NiTiSi2 (#31), (100) surface, 7.6 Å thick film by RPBE (remark: doubtful: it includes the strain energy of another functional's geometry) => specific surface energy 1.1 J m-2
RuCaN2 (#160), neutral Ca-site vacancy, 28-atom supercell by r²SCAN => D(E) averaged from about 0.4 eV below to about 0.4 eV above E_F 0.523 states/eV per atom
2H-carborundum (#186), (10-10) surface, 5.4 Å slab, dangling bonds saturated with H by PBE+D3 => ionization potential 5.1 eV
lanthanum yttriate (#156), (11-20) surface, 7.6 Å thick film by PBEsol => ionization potential 4.2 eV
RuNi3Si8 (#221) by RPBE => D(E) averaged from about 0.4 eV below to about 0.4 eV above E_F 0.213 states/eV per atom
BiI3-type vanadium tribromide, atomically thin sheet, layer number N = 1 by rev-vdW-DF2 => magnetization M 0.5 μ_B/atom
copper zinc tin sulphide (#82), Sn-site Sb, substitution level 1/4 by RPBE (remark: doubtful: it includes the strain energy of another functional's geometry) => substitution energy E_sub 1.1 eV
claudetite I (arsenious oxide), atomically thin sheet, 2 layers thick by PBE+D3(BJ) => ionization potential 6.0 eV
GaInTe2, Ga-site Zn in a sheet, substitution level 1/9 by PBEsol+D3 (remark: doubtful: a missing or small moment may come from starting with too little spin, or none) => net spin magnetization integrated over the cell 0.000 μB, highest spin moment of any atom 0.000 μB
Si3Ge3N8 (#6) by r²SCAN => enthalpy of formation -0.7 eV per atom
GeSi2O6 (#5), Ge-site Ga, substitution level 1/4 by PET-OMat-S (machine-learned potential) => substitution energy E_sub 1.2 eV
Al2InScO6 (#146), Al-site Ge (site 1 of 2), substitution level 1/8 by PBE (remark: doubtful) => net spin magnetization integrated over the cell 0.394 μB, highest spin moment of any atom 0.032 μB